First-principles data

nitrogen incorporated in place of oxygen in an amorphous In-Zn-O network (In-to-Zn ratio of 1 to 2), at an O site originally bonded to Zn at 1.95 Å, Zn at 1.98 Å, In at 2.17 Å, In at 2.28 Å by HSE06 (remark: a learned potential made the glass; not checked against measurements, and a related check on crystals missed; the RPA puts such levels lower in energy; one site in one model) → Ec − ε(+/-) 0.37 eV
the gas-phase dissociative ionization e⁻ + SnH2Me2 → SnH2Me⁺ + CH3 + 2 e⁻ by PBE0-D3(BJ)//ωB97X-D3(BJ) (remark: not checked against measurements) → minimum energy thermochemically required for the reaction at 0 K 9.97 eV
C2H5* dissociation into CH3* and CH2* on Ru(10-15) by RPBE//rev-vdW-DF2 → barrier height from the adsorbed reactant to the transition state 1.03 eV
H-transfer step from adsorbed (CH3)3CNH2 to the Mo(110) surface, (CH3)3CNH2* → CH3C(CH2)(CH3)NH2* + H* by r²SCAN+rVV10//rev-vdW-DF2 (remark: the same calculation in rev-vdW-DF2 missed its lab check) → barrier height from the adsorbed reactant to the transition state 0.66 eV, transition-state energy referenced to the vapour-phase reactant -0.83 eV